Within RPBE, ruthenium at the coincidence-lattice interface between the (001) faces of Cu and TiN (0.83 nm² of interface per solute atom, surface cell ratio 13:9, relative rotation 33.7°, residual TiN strain 1.5% / 1.5%) (remark: the same calculation in r2SCAN missed its lab check; an idealized interface, with no sites tried inside the TiN) is found to have a Δ(2γ_int) per solute atom in the Rice-Wang model, solute on the Cu fracture surface (negative = embrittling) of 1.41 eV. Within RPBE, O solute at the Σ3 (111)[1-10] STGB in fcc Rh (area per solute atom of 0.75 nm²) (remark: only its sign in r2SCAN was checked against measurements) is found to have a solute-induced change in the work of separation per solute atom in the Rice-Wang model, lowest-energy site on either fracture surface (negative = embrittling) of -3.23 eV.